Computed values

[PBEsol] polar orthorhombic (Pca21) ZrO2 with Yb on 6.25% of the cation sites and compensating vacancies on 1.56% of the O sites, stress-free, one quasi-random Zr30Yb2O63 cell, uniform polarization reversal with oxygen crossing the cation planes, through Pbcm (remark: not checked against measurements): switching barrier = 138.6 meV per formula unit, energy of the reversed state relative to the start, with the dopants left in place = 2.0 meV per formula unit, spontaneous polarization (half the charge switched along c) = 66.3 μC/cm²
[r²SCAN] Sr-doped polar orthorhombic HfO2 (Pca2₁) with Sr on 3.12% of cation sites and charge-compensating vacancies on 1.56% of O sites, zero stress, single Hf31SrO63 SQS, homogeneous polarization switching via the tetragonal phase (remark: not checked against measurements): switching barrier = 75.0 meV per formula unit, energy of the reversed state relative to the start, with the dopants left in place = 28.1 meV per formula unit, spontaneous polarization (half the charge switched along c) = 47.4 μC/cm²